Compound & Symmetry & Functional & Shear modulus [GPa] & Young's modulus [GPa] \\
\hline
chalcopyrite lithium aluminum telluride & - & r²SCAN+rVV10 & 14.3 & 37.3 \\
hexagonal elpasolite CrCs₂F₆Na & - & r²SCAN+rVV10 & 22 & 57 \\
intermetallic RuOs & P6̄m2 & r2SCAN meta-GGA & 242 & 602 \\
Cd₅OS₄ & I4̄m2 & r2SCAN meta-GGA & 16 & 45 \\